[r²SCAN] cubic Y2O3 (space group Ia-3), N migration by the vacancy mechanism, path: the lowest for long-range travel, on O's site, paired with a vacancy of O, charge -1 (remark: a rival form or path lies close; not checked against measurements): migration volume (positive if pressure raises the barrier) = 1.4 Å³, slope of the migration barrier with tensile biaxial strain in the (001) plane (minimum over orientations) = -45 meV/%, slope of the migration barrier with tensile biaxial strain in the (001) plane (maximum over orientations) = 35 meV/%, slope of the migration barrier with tensile strain under uniaxial stress along [110] (minimum over orientations) = -46 meV/%, slope of the migration barrier with tensile strain under uniaxial stress along [110] (maximum over orientations) = 30 meV/%